First-principles data

CrGaS3 (Cmc21) | hybrid DFT (HSE06) | largest spin moment on one atom: 3.054 μB
EuHg3, (0001) surface slab, ≈8 Å thick, Eu → La substitution at the outermost Eu sites | DFT-PBEsol | largest spin moment on one atom: 6.887 μB
orthorhombic Ba2SiO4 (Pnma), Nb substituting for Si, 1 in 4 | DFT (r2SCAN) (remark: doubtful: two programs disagree under PBEsol) | largest spin moment on one atom: 0.438 μB
Ag3MnF7 (Cm), (010) surface, 7.1 Å film | DFT-PBEsol | largest spin moment on one atom: 2.472 μB
FeMoO4Cl (No. 129), atomically thin sheet, N = 2 layers | rev-vdW-DF2 (remark: not the ground state) | largest spin moment on one atom: 3.862 μB
orthorhombic perovskite samarium scandate | MGGAC | largest spin moment on one atom: 4.867 μB
ScFe2SnO6 (No. 146) | HSE12 | largest spin moment on one atom: 4.174 μB
PtPdNi2 (11-20) (No. 166), d_slab = 4.0 Å | hybrid DFT (HSE06) (remark: doubtful: the cells may be in different spin or electronic states, so their differences needn't come from the stated change) | largest spin moment on one atom: 1.382 μB
RbCrCl3 (P-1) | DFT (r2SCAN) (remark: not the ground state) | largest spin moment on one atom: 3.585 μB
beta-silicon nitride, Si-site Nb, doped with 4.17% niobium | r2SCAN+rVV10 (remark: doubtful: differences from other cells or methods may come from unequal k-meshes, smearings or other settings) | largest spin moment on one atom: 0.456 μB
ZrW2Cr3N6 (No. 149) | hybrid DFT (HSE06) (remark: doubtful) | largest spin moment on one atom: 2.599 μB
LiNbFeSn (110) (No. 216), d_slab = 6.5 Å | r2SCAN+rVV10 | largest spin moment on one atom: 2.433 μB
PbMnBr4 (No. 10), atomically thin sheet, N = 3 layers | HISS | largest spin moment on one atom: 4.717 μB
Cs2VF6 (No. 225), vanadium-site Sb, substituted fraction x = 1/4 | r2SCAN+rVV10 (remark: doubtful: the run may have ended in a false, metastable or unconverged electronic or spin state) | largest spin moment on one atom: 1.116 μB
RuIrCo (No. 107) | DFT (r2SCAN) (remark: doubtful) | largest spin moment on one atom: 1.841 μB
SrZn2F6 (No. 12), neutral Zn vacancy, 36-site supercell | BEEF-vdW | largest spin moment on one atom: 0.224 μB